DFT results

O* + NH* → N* + OH* on Ru(10-15) / r2SCAN+rVV10//rev-vdW-DF2 (remark: not checked against measurements) / reaction energy with each species adsorbed separately 0.09 eV